Simulation summary

With HISS, we obtain for the C_Si–F complex near the interface between SiO2 and the polar faces of 4H-SiC (0.8 Å deep in 4H-SiC, interface 1, Si-face (0001) 4H-SiC/SiO2) (remark: one site in one model; includes a wider rearrangement of the stack; not checked against measurements) a binding energy with respect to free atomic fluorine (positive when bound) for EF at the valence band edge of 4H-SiC of 5.29 eV.